Computed values

Task: estimate the PBE+D3(BJ) result for ZnSnO2 [Imma].
Answer: hole effective mass (harmonic mean over directions) 0.871 m0

Task: estimate the r²SCAN result for CSnO<sub>4</sub> [#4] (remark: doubtful).
Answer: hole effective mass (harmonic mean over directions) 4.071 m0

Task: estimate the PBE result for Al<sub>6</sub>InPAs<sub>6</sub> [#44].
Answer: hole effective mass (harmonic mean over directions) 0.251 m0

Q: What does PBE+D3(BJ) give for ScSbSe<sub>2</sub>Te [#160]?
A: The hole effective mass (harmonic mean over directions) is 0.563 m0.

Q: What does PBEsol give for Al<sub>2</sub>TlKF<sub>8</sub> [#65] (biaxial ε<sub>∥</sub> = +2%, (001) plane)?
A: The hole effective mass (harmonic mean over directions) is 1.394 m0, the energy difference ΔE with respect to the unstrained lattice is 3.097 meV per atom and the avg. in-plane stress (+ = tension) is 2.235 GPa.

Task: estimate the mBJ result for Pb2ZrSnO6 [Pmm2] (+0.75% uniaxial strain along [100]) (remark: doubtful).
Answer: hole effective mass (harmonic mean over directions) 1.129 m0

Q: What does PBEsol give for SiGe5N8 [Pm] (+1.5% biaxial strain in the (001) plane, other dimensions held) (remark: doubtful)?
A: The hole effective mass (harmonic mean over directions) is 1.540 m0.

Task: estimate the PBE result for Zr<sub>3</sub>Hf<sub>2</sub>O<sub>10</sub> [#139] (remark: doubtful).
Answer: hole effective mass (harmonic mean over directions) 0.741 m0

Task: estimate the LDA result for GaIn<sub>3</sub>Se<sub>4</sub> [#156] (remark: doubtful: the gap is so narrow that the bands may be inverted).
Answer: hole effective mass (harmonic mean over directions) 0.088 m0

Q: What does TASK give for ZrHfSr<sub>2</sub>O<sub>6</sub> [#123] (remark: doubtful)?
A: The hole effective mass (harmonic mean over directions) is 1.320 m0.

Task: estimate the PBEsol result for H<sub>2</sub>TaNbO<sub>6</sub> [#148].
Answer: hole effective mass (harmonic mean over directions) 0.740 m0

Task: estimate the PBEsol result for SnZnPAs [#24] (remark: doubtful: the gap is so narrow that the bands may be inverted).
Answer: hole effective mass (harmonic mean over directions) 0.046 m0

Q: What does WC give for Cd2Zn3S5 [R3m] (-3% biaxial strain in the (11-20) plane, other dimensions held)?
A: The hole effective mass (harmonic mean over directions) is 0.463 m0, the energy difference ΔE with respect to the unstrained lattice is 21.79 meV per atom and the avg. in-plane stress (+ = tension) is -5.831 GPa.

Task: estimate the PBEsol+D3 result for Ga<sub>4</sub>SeS<sub>3</sub> [#156] (biaxial ε<sub>∥</sub> = +1.5%, (0001) plane).
Answer: hole effective mass (harmonic mean over directions) 0.279 m0, energy difference ΔE with respect to the unstrained lattice 3.612 meV per atom and avg. in-plane stress (+ = tension) 1.899 GPa

Q: What does PBEsol give for rutile-type zinc fluoride (+1.6% uniaxial deformation along [100], cell otherwise fixed) (remark: doubtful)?
A: The hole effective mass (harmonic mean over directions) is 3.189 m0.

Task: estimate the r2SCAN+D3(BJ) result for ZnSc2SiO6 [I4/m] (remark: doubtful).
Answer: hole effective mass (harmonic mean over directions) 1.305 m0